Computed values

r2SCAN meta-GGA predicts that Ag2BeGeS4 (I-4, no. 82) (+3.38% shear, axes [110] and [001]) has a static dielectric constant ε0 of 9.1.
DFT (PBEsol) predicts that Sc2C3N6 (C2/m, no. 12) has a static dielectric constant ε0 of 15.0.
In the lab, unstrained TiZnO3 (R-3) shows a static permittivity of 19 (ceramic, at 10 GHz). SG4 gives hexagonal TiZnO3 ((0001)-plane biaxial strain: -1.2%) a static dielectric constant ε0 of 24.0.
Measurements on NbLaO4 (C2/c) find a static permittivity of 20 (ceramic, at microwave frequency). r2SCAN meta-GGA gives fergusonite NbLaO4 a static dielectric constant ε0 of 23.7.
DFT (PBEsol) predicts that SrLi2Se2 (P-3m1, no. 164) has a static dielectric constant ε0 of 9.4.
r2SCAN meta-GGA gives Ra2AsPH2 (Pm, no. 6) (remark: doubtful) a static dielectric constant ε0 of 13.9.
DFT (PBEsol) gives Zn2PN3 (Cmc2_1, no. 36) ((010)-plane biaxial strain: +1%) a static dielectric constant ε0 of 11.1.
DFT (PBEsol) gives LaBi2O4Br (P4/mmm) (-1.6% uniaxial strain along [100]) a static dielectric constant ε0 of 30.0.
DFT (PBEsol) gives Si3CO8 (P1, no. 1) a static dielectric constant ε0 of 4.1.
r2SCAN meta-GGA predicts that ZnMg3Ge4O12 (C2, no. 5) has a static dielectric constant ε0 of 8.6.
r2SCAN meta-GGA predicts that Sn3GeO8 (P-4m2) has a static dielectric constant ε0 of 15.1.
In the lab, unstrained SiO2 (amorphous, fused silica) shows a static permittivity of 3.78. DFT (PBEsol) gives SiO2 (P21/c) (-0.75% biaxial strain in the (100) plane) a static dielectric constant ε0 of 4.1.
DFT (PBEsol) gives SbRhF6 (R-3) a static dielectric constant ε0 of 12.4.
r²SCAN+D3(BJ) gives YLaO2Te (I4mm, no. 107) a static dielectric constant ε0 of 20.7.
DFT (PBEsol) gives InLaSe2 (P2_1/m, no. 11) (remark: doubtful) a static dielectric constant ε0 of 29.2.
DFT (PBEsol) predicts that 2H-CuYO2 (P6_3/mmc, no. 194) has a static dielectric constant ε0 of 11.0.
DFT (PBEsol) predicts that BeMgCsF5 (P1, no. 1) has a static dielectric constant ε0 of 5.7.
r2SCAN meta-GGA predicts that SnInAlSrO6 (R3, no. 146) ((11-20)-plane biaxial strain: +2%) has a static dielectric constant ε0 of 9.6.
When GaN (P63mc) is measured, the static permittivity is 9 (wurtzite). r2SCAN meta-GGA predicts that wurtzite GaN (P6_3mc, no. 186) has a static dielectric constant ε0 of 9.9.
DFT-LDA predicts that Sr2SeH2 (I4/mmm, no. 139) has a static dielectric constant ε0 of 12.0.
DFT (PBEsol) predicts that MoNa3O3F3 (R3, no. 146) ((0001)-plane biaxial strain: -1.5%) has a static dielectric constant ε0 of 6.3.
r2SCAN meta-GGA predicts that TiGeO4 (I4_1/a, no. 88) has a static dielectric constant ε0 of 27.2.
LDA+U predicts that SnCdSeO6 (P312, no. 149) has a static dielectric constant ε0 of 12.2.
DFT (PBEsol) predicts that MgZn2Cd2Te5 (P1) (remark: doubtful) has a static dielectric constant ε0 of 10.8.